Computed values

Compound, Symmetry, System, Theory, Remark, Result, lab value
Al6P2As3Sb, Cm, -, DFT-PBEsol, -, mean atomic volume 23.0 Å3/atom, -
CdSnSb2, R3m, "(11-20) surface, 9.4 Å film", DFT-PBEsol, doubtful: the gap is so narrow that the bands may be crossed or inverted, calculated minimum vertical band gap 0.284 eV, -
InGaO3, R-3, "(0001) surface, 19.1 Å film", WC, doubtful: it includes the strain energy of another functional's geometry, surface energy per unit area 1.20 J m-2, -
Y4P2Se2S, P-42m, -, DFT-PBE, -, bulk modulus K 43 GPa, -
CaZn2Sb2, P-3m1, -, MACE-MPA-0 (machine-learned potential), -, formation energy from the elements -0.46 eV/atom, -
In3GaTe2Se2, Cm, -, PET-OMat-S+D3(BJ) (machine-learned potential), -, Hill shear modulus 14.06 GPa; Young's modulus (Voigt–Reuss–Hill average) 35.83 GPa; polycrystalline Poisson's ratio ν (Hill average) 0.274, -
MgCd4STe4, Cm, "neutral vacant Cd site (site 1 of 4), 30-atom cell, from the pure elements", DFT-PBE, doubtful, energy of formation 2.84 eV, -
tin carbide (11-20) surface, P3m1, 7.1 Å film, DFT (LDA), doubtful: it includes the strain energy of another functional's geometry, surface energy per unit area 1.18 J m-2, -
TaNbB2, Amm2, "(010) surface, 8.2 Å film", DFT-PBEsol, -, DOS near EF (about ±0.2 eV) 0.596 states/eV per atom, -
CaHfO2F2 (11-20) surface, R3m, 7.4 Å film, DFT-PBEsol, -, average nearest-neighbor distance 2.068 Å; film thickness (nucleus to nucleus) 6.364 Å; minimum distance between any two atoms 1.938 Å, -
Ge3Si, C2/m, -, r2SCAN+rVV10, doubtful: it includes the strain energy of another functional's geometry, formation energy from the elements 0.01 eV/atom, -
zinc-blende Si0.5Ge0.5 (110) surface, -, "11.9 Å film, hydrogen-capped", HSE06@PBE, -, calculated bandgap 1.60 eV, "Si0.5Ge0.5 (alloy, amorphous): optical gap 1.45 eV (film, hydrogenated a-Si,Ge:H, about 50 at.% Ge, glow discharge, Tauc plot)"
Y3ScB8, P6/mmm, -, DFT-r2SCAN, -, DOS near EF (about ±0.4 eV) 0.296 states/eV per atom; enthalpy of mixing ΔH_mix from the P6/mmm end members ScB2 and YB2 20.08 meV per atom, -
bismuth oxyselenide (101) surface, I4/mmm, 7.5 Å film, PBE+D3(BJ), doubtful: it includes the strain energy of another functional's geometry, surface energy per unit area 0.66 J m-2, -
WMoSe2Te2, P3m1, "As substituting for Te (next to 3 Mo), 1 in 8", PBE+D3(BJ), -, lattice parameter a 3.376 Å; unit-cell edge length c 13.03 Å; mean distance between the dopant and its 3 nearest neighbours 2.576 Å; relative change in volume per atom -1.878 %, -
Y2GaInN4, R-3m, -, HSEsol, -, calculated bandgap 2.73 eV, -
HfNb2CN2 (001) surface, Immm, 9.4 Å film, DFT-PBEsol, -, surface energy per unit area 2.27 J m-2, -
WMo3SeTe7, P3m1, "Cl atom occupying a Te lattice site (site 5 of 7), 1 in 28", r2SCAN+rVV10, doubtful, total spin magnetic moment of the cell 0.125 Bohr magnetons; highest spin moment of any atom 0.021 Bohr magnetons, -
Pb2SnS3, P21/m, -, DFT-PBE, -, minimum distance between any two atoms 2.819 Å, -
magnesium chromite, I4_1/amd, "Zn atom occupying a Mg lattice site, 1 in 4", LAK, -, total spin magnetic moment of the cell 0.000 Bohr magnetons; highest spin moment of any atom 2.832 Bohr magnetons, -
Si7Ge, P-43m, "Sn substituting for Ge, 1 in 4", DFT (LDA), -, calculated largest energy gap near the Fermi level 0.231 eV; calculated occupied-unoccupied gap 0.231 eV, -
Mg2SnGeO6, R3, "Sb atom occupying a Sn lattice site, 1 in 4", DFT-PBEsol, doubtful: it includes the strain energy of another functional's geometry, energy of substitution 1.79 eV, -
ZrRuNiSi2, I-4m2, -, r2SCAN+rVV10, -, DOS near EF (about ±0.2 eV) 0.442 states/eV per atom, -
Ge2P2Te, P-3m1, "sheet, 1 layer", PBE+D3(BJ), -, formation energy from the elements 0.19 eV/atom, -